DFT results

C14H20Co3N22O10 [No. 2] was studied in r2SCAN+rVV10, where its N 2p PDOS per atom integrated over occupied states equals 2.8, its N 2p-band center vs. VBM (occupied states) equals -5.62 eV, its H 1s PDOS per atom integrated over occupied states equals 0.6 and its H 1s-band center vs. VBM (occupied states) equals -6.80 eV.